Computed values

LAK predicts that parkerite-type Bi2Pd3Se2 (+1.5% uniaxial strain along [001]) has an electronic density of states near the Fermi level (within about 0.4 eV) of 0.301 states/eV per atom.
PBEsol gives ZrHfN2 (space group C2/m) (-1% biaxial strain in the (001) plane) an electronic density of states near the Fermi level (within about 0.4 eV) of 0.307 states/eV per atom, an E_strain of 3.839 meV/atom and an average in-plane stress (σxx + σyy)/2 (tensile > 0) of -5.221 GPa.